Computed values

At the DFT (PBEsol) level, VIr$_7$ (Fm-3m) (remark: without LO-TO splitting) shows a maximum zone-center phonon frequency (no LO-TO splitting) of 211 cm-1.

At the DFT (LDA) level, AgNi7 (P4/mmm) (on the lattice of AgCu7) shows a total magnetic moment per atom of 0.5 μ_B/atom.

According to SG4, ordered Zn0.5Cd0.5Ti2O5 (Amm2) has an average volume per atom of 14 Å3/atom.

At the PET-OMAD-S (machine-learned potential) level, InAlBi$_2$ (P-4m2) (with the lattice vectors of InAlSb$_2$) shows a wavenumber of the lowest-lying optical phonon at the Brillouin zone centre (negative if imaginary) of 10.55 cm-1.

At the SevenNet-l3i5 (machine-learned potential) level, Rb$_3$BiF$_6$ (R3) shows an E$_f$ of -2.7 eV/atom.

According to PBEsol+D3(BJ), HInS2 (R3m) has a wavenumber of the lowest-lying optical phonon at the Brillouin zone centre (negative if imaginary) of 181.2 cm-1.

At the DFT (PBEsol) level, Cs$_3$OI (Pm-3m) shows a directionally averaged hole effective mass (harmonic mean) of 0.864 m_0, a shear modulus (VRH average) of 9.45 GPa, a VRH Young's modulus of 23.87 GPa, an elastic modulus C$_{11}$ of 33.98 GPa and an elastic modulus C$_{12}$ of 8.23 GPa.

According to DFT (r2SCAN), SrAuIn2Ge (I4mm) has a wavenumber of the lowest-lying optical phonon at the Brillouin zone centre (negative if imaginary) of 52.45 cm-1.

At the DFT (r2SCAN) level, SnSiO$_4$ (C222$_1$) shows an a-axis lattice constant of 7.208 Å, a lattice parameter b of 7.220 Å, a cell length c of 7.416 Å, a ρ of 3.628 g/cm3 and a nearest-neighbor distance averaged over all atoms of 1.679 Å.

At the DFT (LDA) level, TaTi2W3 (Amm2) shows a N(E) within ~0.2 eV of E$_F$ of 1.278 states/eV per atom.

At the OFR2 level, Cd3ZnSeTe3 (Pmm2) shows an E$_f$ of -0.5 eV/atom.

At the PET-OMAD-S (machine-learned potential) level, BN (F-43m) (+1.2% [001] uniaxial strain) shows a total energy per atom referenced to zero strain of 1.675 meV atom⁻¹ and a longitudinal stress in uniaxial tension (+) or compression (−) of 7.649 GPa.

At the DFT (r2SCAN) level, Cu$_2$HgTiS$_4$ (I-42m) (remark: without LO-TO splitting) shows a maximum zone-center phonon frequency (no LO-TO splitting) of 408 cm-1.

At the DFT (r2SCAN) level, Y$_4$In$_2$O$_9$ (Cm) shows a m$_e$* of 0.39 m_0.

At the r2SCAN+D3(BJ) level, N3Cl (Cmc21) shows an average volume per atom of 17 Å3/atom.

At the hybrid DFT (HSE06) level, Si$_3$Ge$_3$N$_8$ (R-3m) (with the lattice vectors of Zr$_3$Si$_3$N$_8$) shows a theoretical direct gap E$_g$,dir of 2.239 eV.

At the DFT (r2SCAN) level, Na$_2$Ga$_2$O$_2$SSe (Pm) (-1% biaxial strain parallel to (001)) shows a wavenumber of the lowest-lying optical phonon at the Brillouin zone centre (negative if imaginary) of 76.14 cm-1, an average high-frequency dielectric constant of 3.712 and a direction-averaged n(0) of 1.927.

According to optB88-vdW, MgBeCd$_4$Se$_2$Te$_4$ (C2) (remark: doubtful: it includes the strain energy of another functional's geometry) has a ΔE$_{mix}$ vs. Imm2 BeCd$_2$SeTe$_2$ and Imm2 MgCd$_2$SeTe$_2$ of -10.15 meV atom⁻¹.

At the HSE03 level, In$_4$BSb$_5$ (Imm2) (+0.5% biaxial strain parallel to (001)) shows a N(E) within ~0.2 eV of E$_F$ of 0.017 states/eV per atom, a total energy per atom referenced to zero strain of 0.364 meV atom⁻¹ and a half-trace of the in-plane stress tensor (compression negative) of 0.373 GPa.

According to DFT (LDA), Ga$_3$AlAsSb$_3$ (P3m1) (-3% [11-20] uniaxial strain) has a N(E) within ~0.2 eV of E$_F$ of 0.037 states/eV per atom, a total energy per atom referenced to zero strain of 7.163 meV atom⁻¹ and a longitudinal stress in uniaxial tension (+) or compression (−) of -2.968 GPa.

According to rSCAN, NaVCl$_6$ (R-3) has a theoretical bandgap of 1.1 eV.

According to DFT (PBEsol), NiPdAg$_2$O$_4$ (P2/m) has a shear modulus (VRH average) of 36.03 GPa, a VRH Young's modulus of 99.18 GPa, a highest zone-center phonon frequency of the computed cell of 635.2 cm-1, a Voigt-Reuss-Hill Poisson ratio ν$_{VRH}$ of 0.377, a polycrystalline longitudinal elastic wave velocity v$_l$ of 4.938 km/s and an aggregate shear-wave velocity V$_S$ of 2.197 km/s.

According to PBEsol+DMFT, CrB-type VB (Cmcm) has a maximum PM-phase persistent d-shell moment of 0.085 μB, a largest instantaneous d-shell magnetic moment of 1.764 μB and a ratio of the quasiparticle effective mass to the band mass of 1.175.

At the HSE12s level, MgPtGa$_3$ (I4mm) shows a N(E) within ~0.2 eV of E$_F$ of 0.262 states/eV per atom.